ordered PbS0.2Se0.8 (space group Immm), uniaxial strain ε = +1.2% along [001]
functional: GFN1-xTB (tight binding)
average volume per atom: 25 Å³ per atom

PbHfO2S (space group P4/mmm)
functional: DFT (PBEsol)
average volume per atom: 17 Å³ per atom

strontium hafnium zirconium oxide Sr3HfZr2O9 (space group P4/mmm), uniaxial strain ε = -1% along [001]
functional: revTPSS
remark: doubtful
directional harmonic mean hole mass ⟨1/m_h*⟩⁻¹: 1.222 m_e

lithium vanadium gallium oxide Li2V3GaO8 (space group P2/c)
functional: DFT (r2SCAN)
magnetic moment per atom: 0.3 μB/atom